DFT results

Compound  Symmetry  System  Theory  Greatest distance moved by any host atom [Å]
α-chromium(III) oxide  -  F_{i}⁰ defect, 40-atom supercell  DFT (PBEsol)  0.233
ordered Ga0.5Al0.5As  C222  Cu_{i}⁰ defect, 24-atom supercell  DFT (PBE)  0.112
Ca2Mg4AsN3  Cm  neutral Li interstitial, 50-atom cell  DFT (PBE)  0.412
C3Ge2Si3Sn2  P3m1  Si_{C}⁰ defect (site 2 of 3), 30-atom supercell  DFT (r2SCAN)  0.385